{"compound": "(2×2)-O_hcp/Ru(0001) at θ_O = 0.25", "system": "surface Ru atom (bonded to 9 Ru, and to F of the adsorbate; 1.2 Å below the adsorbate-free surface's top heavy atom) beside intact adsorbed TaF5, surface coverage 0.99 nm⁻²", "method": "r2SCAN+rVV10", "shortest Ru–Ru bond length [Å]": 2.57, "max. Ru-Ru bond distance [Å]": 2.73, "surface–adsorbate Ru–F bond length [Å]": 2.22}
{"compound": "RhAl", "space_group": "Pm-3m", "system": "slip by 1/2[11-1] on (112)", "method": "RPBE on r2SCAN geometries", "remark": "not checked against measurements", "γ-surface energy at the full slip vector, atoms relaxed only perpendicular to the slip plane [mJ/m²]": 1356}
{"compound": "F on O's site in amorphous In-Ga-Zn oxide (In:Ga:Zn = 3:1:1)", "system": "at an O site originally bonded to In at 2.03 Å, In at 2.06 Å, In at 2.09 Å", "method": "DFT-HSE06", "remark": "a learned potential made the glass; not checked against measurements; one site in one model; includes a lasting rearrangement of the glass", "charge-state transition level (+/-) under the CBM [eV]": -1.27}
{"compound": "gaseous PbF4", "system": "name: lead tetrafluoride", "method": "ωB97M-V//ωB97X-D3(BJ)", "fluorine 2p content of the orbital containing the added electron in the relaxed negative ion [%]": 50, "lead 6s content of the orbital containing the added electron in the relaxed negative ion [%]": 47, "excess-electron orbital RMS radius (optimised anion) [Å]": 1.9}